DFT results

We ran BLYP on CdHgTe₂ (110) (space group #122) (6.9 Å film) and found that its calculated E_gap is 1.3 eV.

When Ta₅Nb₂ (101) (space group #139) (9.7 Å film) is calculated with PBEsol, the surface energy γ is 2.8 J m⁻².